DFT results

| formula | space group | system | functional | energy difference ΔE with respect to the unstrained lattice [meV atom⁻¹] | mean in-plane normal stress in the tension-positive convention [GPa] |
|---|---|---|---|---|---|
| monoclinic Ge2 O7 Sc1 Y1 | C2 | -2.4% (001) biaxial strain, out-of-plane dimension fixed | r²SCAN+D3(BJ)-ATM | 15.36 | -8.146 |
| hexagonal molybdenum dinitride | P$\bar{6}$m2 | biaxially strained by -3% in the (0001) plane | DFT (r2SCAN) | 38.54 | -22.32 |